DFT results

Zr4Hf4Sc3 (Immm) by HSE03 -> density of electronic states g(E) within roughly 0.4 eV on either side of the Fermi level 1.117 states/eV per atom
Sc5Sb4Se (Immm), neutral scandium self-interstitial, supercell size: 30 atoms by MS1 -> density of electronic states g(E) within roughly 0.4 eV on either side of the Fermi level 0.451 states/eV per atom
WNb5C3 (P3m1) by hybrid DFT (HSE06) -> density of electronic states g(E) within roughly 0.4 eV on either side of the Fermi level 0.292 states/eV per atom
NiFe5B6 (Amm2) by BEEF-vdW -> density of electronic states g(E) within roughly 0.4 eV on either side of the Fermi level 0.673 states/eV per atom, spin polarization ratio near the Fermi energy -41.76 %, maximum spin magnetic moment on a single atom 1.105 μ_B